Task: estimate the PBEsol result for a (100) film of In2Te (about 9 Å thick, with Ag for the outermost In).
Answer: density of states within about 0.2 eV of the Fermi level 0.525 states/eV per atom

Task: estimate the HSE06 result for a Ge dopant on an Al site in Co-Pt-Ni-Al compound Co<sub>4</sub>PtNiAl<sub>2</sub> (space group C2/m, monoclinic) (1 out of 8) (remark: doubtful: it includes the strain energy of another functional's geometry).
Answer: substitution energy 1.02 eV

Q: What does rVV10 give for ordered Zr<sub>0.75</sub>Ti<sub>0.25</sub>Te<sub>2</sub> (space group C2/m, monoclinic)?
A: The density of states within about 0.4 eV of the Fermi level is 0.412 states/eV per atom.

Q: What does AM05 give for the (001) surface of CaNiIn2 (space group Cmcm) (15.0 Å film)?
A: The work function is 3.77 eV.

Q: What does r2SCAN give for a neutral vacant Sc site in scandium zirconium indium nitride ScZr<sub>2</sub>InN (space group P4/mmm, tetragonal) (30 atoms per supercell)?
A: The mean outward shift of the defect site's first shell of neighbours is 0.052 Å and the largest shift of a host atom is 0.166 Å.

Q: What does r2SCAN give for the (101) ordered CoGa<sub>0.8</sub>Al<sub>0.2</sub> surface (space group P4/mmm, tetragonal) (8.3 Å thick) (remark: doubtful: the cell isn't fully relaxed)?
A: The work function is 4.25 eV.

Q: What does HSE06 give for a (101)-oriented surface of Ir-In compound IrIn<sub>2</sub> (space group I4/mcm, tetragonal) (12.8 Å thick)?
A: The work function is 4.42 eV.

Q: What does r2SCAN+SOC give for the (110) surface of HfTiTaPd (space group P4mm) (11.4 Å film)?
A: The theoretical band gap is 0.00 eV.

Task: estimate the MS2 result for La2Cu3ZnSn4 (space group P-4m2).
Answer: density of states within about 0.4 eV of the Fermi level 0.285 states/eV per atom

Q: What does r2SCAN give for Pb substituting for In in La2ScInO6 (space group P21/c) (1 in 4)?
A: The net spin moment of the cell is 1 μB and the largest spin moment on one atom is 0.157 μB.

Task: estimate the r2SCAN result for the Mo-W-Ru-Cu compound Mo<sub>3</sub>WRu<sub>10</sub>Cu<sub>2</sub> (space group Imm2, orthorhombic).
Answer: mean distance from Mo to its 12 nearest neighbours 2.694 Å

Q: What does r2SCAN give for a neutral vacant I site in Cs<sub>2</sub>TcBr<sub>4</sub>I<sub>2</sub> (space group I4/mmm, tetragonal) (36-atom supercell, elemental reference states) (remark: doubtful: a missing or small moment may come from starting with too little spin, or none)?
A: The formation energy is 0.84 eV.

Task: estimate the HISS result for Cd3Hg2Se5 (space group R3m).
Answer: theoretical widest gap near the Fermi level 1.047 eV and theoretical gap between filled and empty levels 1.047 eV

Task: estimate the LAK result for a neutral vacant Ba site in barium tin telluride BaSn<sub>2</sub>Te<sub>3</sub> (space group Pmc2<sub>1</sub>, orthorhombic) (24-atom supercell, elemental reference states) (remark: doubtful: it includes the strain energy of another functional's geometry).
Answer: formation energy 4.17 eV

Q: What does SCAN+rVV10 give for spinel CdAl2O4 (space group Fd-3m)?
A: The theoretical band gap is 3.36 eV.

Q: What does r2SCAN+D3(BJ) give for a (11-20)-oriented surface of Ba-Ca-Pt-Ga compound BaCaPt<sub>2</sub>Ga<sub>2</sub> (space group P-3m1, trigonal) (6.6 Å thick)?
A: The surface energy is 1.11 J/m2.

Q: What does HSE06 give for a (11-20)-oriented surface of Co-Pd-Ni compound Co<sub>3</sub>PdNi (space group R3m, rhombohedral) (6.4 Å thick)?
A: The theoretical band gap is 0.00 eV.

Q: What does HSE06 give for the (100) LaIrGeN surface (space group P4/nmm, tetragonal) (10.1 Å thick)?
A: The density of states within about 0.2 eV of the Fermi level is 0.257 states/eV per atom.

Task: estimate the SCAN+rVV10 result for a (10-10)-oriented surface of Mg-Sc-Ga compound MgScGa (space group P6<sub>3</sub>/mmc, hexagonal) (12.3 Å thick) (remark: doubtful: it includes the strain energy of another functional's geometry).
Answer: surface energy 1.81 J/m2

Q: What does HSE06 give for a Ga dopant on a Sn site (site 2 of 3) in Sn<sub>3</sub>Ge<sub>4</sub>Se<sub>2</sub>Te<sub>5</sub> (space group Cm, monoclinic) (1 out of 9)?
A: The theoretical gap between filled and empty levels is 0.000 eV.

Q: What does r2SCAN give for S substituting for Te (site 4 of 4) in Cd5ZnTe6 (space group R3) (1 in 12)?
A: The lattice constant a is 7.861 Å, the lattice constant c is 22.31 Å, the mean distance from the doped site to its 4 nearest neighbours is 2.577 Å and the change in volume per atom is -2.626 %.

Q: What does optPBE-vdW give for a (110)-oriented surface of Ti-Cu-Zn compound Ti<sub>4</sub>CuZn (space group P4/mmm, tetragonal) (4.1 Å thick) (remark: doubtful: it includes the strain energy of another functional's geometry)?
A: The surface energy is 1.85 J/m2.

Q: What does AM05 give for beta-Ti?
A: The density of states within about 0.4 eV of the Fermi level is 2.185 states/eV per atom.

Q: What does r2SCAN give for Sc3InAl2N6 (space group Pm)?
A: The lattice constant a is 5.358 Å, the lattice constant b is 3.106 Å and the lattice constant c is 7.624 Å.